Computed values

[r2SCAN] cubic tin monotelluride, (111)-plane biaxial strain: +1%: energy difference ΔE with respect to the unstrained lattice = 1.375 meV/atom, mean in-plane stress σ∥ (positive = tensile) = 0.685 GPa
[LDA] WN2 (Fd-3m), +3.6% biaxial strain in the (001) plane: energy difference ΔE with respect to the unstrained lattice = 20.69 meV/atom, mean in-plane stress σ∥ (positive = tensile) = 3.865 GPa
[PBEsol+D3(BJ)] monoclinic GaIn3PSb3 (Pm, monoclinic), +4.5% shear, axes [001] and [010]: energy difference ΔE with respect to the unstrained lattice = 4.690 meV/atom, τ_shear = 1.142 GPa
[CHGNet 0.3.0 (machine-learned potential)] rhombohedral SnPbSSe (R3m, rhombohedral), [1-100] axis strained by +1.6%, remaining dimensions unchanged: energy difference ΔE with respect to the unstrained lattice = 0.950 meV/atom, uniaxial stress (tension positive) = 0.639 GPa
[PET-OMAD-S+D3(BJ) (machine-learned potential)] cubic AlB3N4 (P-43m, cubic), [110] axis strained by -1.5%, remaining dimensions unchanged: energy difference ΔE with respect to the unstrained lattice = 3.246 meV/atom, uniaxial stress (tension positive) = -10.40 GPa
[AM05] antiperovskite SnSr3O, [001] axis strained by +1.6%, remaining dimensions unchanged: energy difference ΔE with respect to the unstrained lattice = 1.805 meV/atom, uniaxial stress (tension positive) = 1.380 GPa
[PBEsol] tetragonal Ga2GeTe (I-42d, tetragonal), (001)-plane biaxial strain: +1%: energy difference ΔE with respect to the unstrained lattice = 1.342 meV/atom, mean in-plane stress σ∥ (positive = tensile) = 0.807 GPa
[SevenNet-l3i5 (machine-learned potential)] full-Heusler AlFeCo2, -2.4% strain applied along the [001] axis: energy difference ΔE with respect to the unstrained lattice = 0.860 meV/atom, uniaxial stress (tension positive) = -1.075 GPa
[r2SCAN] rhombohedral Zn5S3SeTe (R3m, rhombohedral), (10-10)-plane biaxial strain: -1.5%: energy difference ΔE with respect to the unstrained lattice = 3.893 meV/atom, mean in-plane stress σ∥ (positive = tensile) = -1.926 GPa
[LDA] zincblende cadmium(II) telluride, [110] axis strained by +1.6%, remaining dimensions unchanged: energy difference ΔE with respect to the unstrained lattice = 1.701 meV/atom, uniaxial stress (tension positive) = 1.087 GPa
[Stillinger-Weber (force field)] rhombohedral ordered HgSe0.75Te0.25 (R3m, rhombohedral), (11-20)-plane biaxial strain: +2.4%, cell clamped out of plane: energy difference ΔE with respect to the unstrained lattice = 11.22 meV/atom, mean in-plane stress σ∥ (positive = tensile) = 2.438 GPa
[r2SCAN] rhombohedral MoV2TiO6 (R3, rhombohedral), (11-20)-plane biaxial strain: +2.4% (remark: doubtful: two programs disagree under PBEsol): energy difference ΔE with respect to the unstrained lattice = 10.80 meV/atom
[PBEsol] Mg2CdZnO4 (P-4m2), +2% biaxial strain in the (001) plane: energy difference ΔE with respect to the unstrained lattice = 2.159 meV/atom, mean in-plane stress σ∥ (positive = tensile) = 1.356 GPa
[r2SCAN] HfTiSi2S8 (I-4m2), -2.25% uniaxial strain along [100]: energy difference ΔE with respect to the unstrained lattice = 4.432 meV/atom, uniaxial stress (tension positive) = -3.256 GPa
[MACE-MPA-0 (machine-learned potential)] In5NP2As2 (R3m), -1.6% biaxial strain in the (0001) plane: energy difference ΔE with respect to the unstrained lattice = 5.184 meV/atom, mean in-plane stress σ∥ (positive = tensile) = -2.071 GPa
[TM] tetragonal PdPtHf4 (P4/mmm, tetragonal), +2.4% strain applied along the [001] axis (remark: doubtful): energy difference ΔE with respect to the unstrained lattice = 2.951 meV/atom
[PET-OMAD-S (machine-learned potential)] L12 Rh3Ta, -3.6% strain applied along the [110] axis: energy difference ΔE with respect to the unstrained lattice = 26.16 meV/atom, uniaxial stress (tension positive) = -17.34 GPa
[rev-vdW-DF2] HfSeH2 (R-3m), -2% biaxial strain in the (0001) plane: energy difference ΔE with respect to the unstrained lattice = 8.495 meV/atom, mean in-plane stress σ∥ (positive = tensile) = -5.470 GPa
[r2SCAN] monoclinic RuAsTe (P2_1/c, monoclinic), +3.6% shear, axes [100] and [010]: energy difference ΔE with respect to the unstrained lattice = 8.418 meV/atom, τ_shear = 3.752 GPa
[PBEsol] HfSiO4 (I41/amd), +2% biaxial strain in the (110) plane: energy difference ΔE with respect to the unstrained lattice = 8.756 meV/atom, mean in-plane stress σ∥ (positive = tensile) = 6.422 GPa
[r2SCAN] wurtzite-kesterite AZTS, (001)-plane biaxial strain: +1.5%, cell clamped out of plane: energy difference ΔE with respect to the unstrained lattice = 4.253 meV/atom, mean in-plane stress σ∥ (positive = tensile) = 1.909 GPa
[SevenNet-0 (machine-learned potential)] cubic TiMg6O8 (Fm-3m, cubic), +1.5% strain applied along the [001] axis: energy difference ΔE with respect to the unstrained lattice = 0.993 meV/atom, uniaxial stress (tension positive) = 2.004 GPa
[MS0] alpha-germanium monotelluride, [11-20] axis strained by +3%, remaining dimensions unchanged (remark: doubtful: this method may have relaxed the cell to another structure than the given one): energy difference ΔE with respect to the unstrained lattice = 13.96 meV/atom, uniaxial stress (tension positive) = 2.923 GPa
[MACE-MPA-0 (machine-learned potential)] α-elemental boron (R-3m, rhombohedral), [11-20] axis strained by +2.25%, remaining dimensions unchanged: energy difference ΔE with respect to the unstrained lattice = 3.672 meV/atom, uniaxial stress (tension positive) = 7.061 GPa
[r2SCAN+SOC] delafossite YCuO2 (R-3m), +2% biaxial strain in the (11-20) plane: energy difference ΔE with respect to the unstrained lattice = 9.899 meV/atom, mean in-plane stress σ∥ (positive = tensile) = 5.096 GPa
[r2SCAN+D3(BJ)] monoclinic Ga2InTe2Se (Cm, monoclinic), (001)-plane biaxial strain: +1.5%: energy difference ΔE with respect to the unstrained lattice = 2.224 meV/atom, mean in-plane stress σ∥ (positive = tensile) = 0.751 GPa
[PET-OMat-S (machine-learned potential)] tetragonal Zn2MgO3 (I-4m2, tetragonal), (001)-plane biaxial strain: +2%: energy difference ΔE with respect to the unstrained lattice = 3.350 meV/atom, mean in-plane stress σ∥ (positive = tensile) = 2.169 GPa
[MACE-MPA-0 (machine-learned potential)] tetragonal YLa2Mg (P4mm, tetragonal), (001)-plane biaxial strain: -0.8%: energy difference ΔE with respect to the unstrained lattice = 0.299 meV/atom, mean in-plane stress σ∥ (positive = tensile) = -0.175 GPa
[GFN1-xTB (tight binding)] wurtzite aluminium arsenide, -1.2% strain applied along the [0001] axis: energy difference ΔE with respect to the unstrained lattice = 1.147 meV/atom, uniaxial stress (tension positive) = -1.414 GPa
[LDA] hexagonal YN (yttrium mononitride) (P6_3/mmc, hexagonal), +3% shear, axes [1-100] and [11-20]: energy difference ΔE with respect to the unstrained lattice = 0.836 meV/atom, τ_shear = 0.542 GPa
[SCAN+rVV10] skippenite (Bi2Se2Te), (0001)-plane biaxial strain: +0.75%: energy difference ΔE with respect to the unstrained lattice = 0.701 meV/atom, mean in-plane stress σ∥ (positive = tensile) = 0.547 GPa
[PBEsol] trigonal In5AlAs3Bi3 (P3m1, trigonal), -3% strain applied along the [11-20] axis: energy difference ΔE with respect to the unstrained lattice = 4.005 meV/atom, uniaxial stress (tension positive) = -1.223 GPa